{"formula": "Na6UMo4O18", "sg": "P-1", "case": "(001) surface", "xc": "r²SCAN", "surface formation energy [J/m^2]": 0.24}
{"formula": "C2V5(150) surface", "sg": "C2/m", "xc": "r²SCAN", "surface formation energy [J/m^2]": 3.18}
{"formula": "As3SbSn2Zn2(30-1) surface", "sg": "C2", "xc": "r2SCAN+rVV10", "surface formation energy [J/m^2]": 0.77}
{"formula": "O8Sn3Ti(001) surface", "sg": "Immm", "xc": "r²SCAN", "surface formation energy [J/m^2]": 1.02}
{"formula": "Y4HfN5", "sg": "I4/m", "case": "(130) surface", "xc": "r²SCAN", "surface formation energy [J/m^2]": 1.23}
{"formula": "C4Nb5Zr(11-1) surface", "sg": "C2/m", "xc": "LDA", "surface formation energy [J/m^2]": 2.91}
{"formula": "AgZnGaSe3", "sg": "C2221", "case": "(201) surface", "xc": "r2SCAN+rVV10", "surface formation energy [J/m^2]": 0.53}
{"formula": "Ge6HfMn6(0001) surface", "sg": "P6/mmm", "xc": "RPBE", "surface formation energy [J/m^2]": 1.35}
{"formula": "Fe3Ir", "sg": "Fm-3m", "case": "(311) surface", "xc": "r²SCAN", "surface formation energy [J/m^2]": 2.75}
{"formula": "InSbSn2(213) surface", "sg": "I-42d", "xc": "r2SCAN+rVV10", "surface formation energy [J/m^2]": 0.64}
{"formula": "Sc3InS6", "sg": "C2/c", "case": "(010) surface", "xc": "r²SCAN", "surface formation energy [J/m^2]": 0.29}
{"formula": "Ag2BeSiTe4(001) surface", "sg": "I-42m", "xc": "r²SCAN", "remark": "may be polar", "surface formation energy [J/m^2]": 0.83}